Simulation summary

Calculations on trimethylaluminium adsorbed on a full inhibitor layer of bis(dimethylamino)dimethylsilane (bound by SiMe2(NMe2)2 + H* → SiC4H12N* + C2H7N; 2.1 per nm²) on amorphous SiO₂ surface bearing 4.1 OH groups per nm² (1.45 nm² periodic slab model) with transition-state theory on r²SCAN+rVV10 (remark: not checked against measurements; one patch of a glass that a learned potential made; the slab has a lower form; with estimated vibrations) yield a Arrhenius activation energy of molecular desorption (250 °C) of 1.26 eV, a log10 of the prefactor of molecular desorption in s⁻¹ (250 °C) of 18.9, a log10 of the rate constant of molecular desorption in s⁻¹ (150 °C) of 3.9, a log10 of the rate constant of molecular desorption in s⁻¹ (250 °C) of 6.7 and a log10 of the rate constant of molecular desorption in s⁻¹ (350 °C) of 8.7.